| compound | symmetry | theory | result |
|---|---|---|---|
| CdNaPS₄ | I-4, no. 82 | r2SCAN+rVV10 | DOS effective mass md* of the conduction band 0.94 m0; effective conduction band density of states (300 K) 2.3e+19 cm^-3; energy difference between the first and second conduction bands 0.79 eV; hole eff. mass 2.5 m0; m*_DOS,h 4.7 m0; effective density of states in the valence band at 300 K 2.6e+20 cm^-3 |
| manganese(II) molybdate | I-4, no. 82 | HSE06 hybrid DFT | theoretical direct gap Eg^dir 4.42 eV |
| CuISe₃ | R-3m, no. 166 | r2SCAN+rVV10 | average Bader volume of Cu 15.0 Å^3; average Bader volume of Se 26.8 Å^3; average Bader volume of I 39.4 Å^3 |
| orthorhombic barium plutonate | - | r2SCAN+U | Ba 5p orbital occupancy per atom 5.9; Ba 5p-band center vs. VBM (occupied states) -12.09 eV; Pu 6d orbital occupancy per atom 1.5; Pu 6d-band center vs. VBM (occupied states) -3.63 eV; Pu 5f orbital occupancy per atom 4.8; Pu 5f-band center vs. VBM (occupied states) -1.54 eV |
| CoNbPtV | Pmmm, no. 47 | r2SCAN meta-GGA | Im ε_inter at ħω = 0.5 eV 74; Im ε_inter at ħω = 0.75 eV 68; Im ε_inter at ħω = 1 eV 54; Im ε_inter at ħω = 1.25 eV 44; Im ε_inter at ħω = 1.5 eV 40; Im ε_inter at ħω = 2 eV 27 |
| AuLaS₂ | Pnnm, no. 58 | r2SCAN+rVV10 shifted to the HSE06 gap | n(0) 2.62; optical dielectric constant 6.89; index of refraction n for 589 nm light 2.89; Δn (long-wavelength limit) 0.195; Δn(589 nm) 0.324; direct-transition absorption onset at α = 1 × 10⁴ cm⁻¹ 2.36 eV |
| AlAu₂Sn | P2₁/m, no. 11 | r2SCAN meta-GGA | atomic volume 19.4 Å^3/atom |
| Br₆RbRhTl₂ | P2₁/c, no. 14 | r2SCAN+rVV10 | formation energy relative to the convex hull 50 meV per atom; cohesive energy per atom 3.00 eV/atom; D_calc 5.61 g/cc; formation energy per atom including spin-orbit coupling -0.935 eV/atom |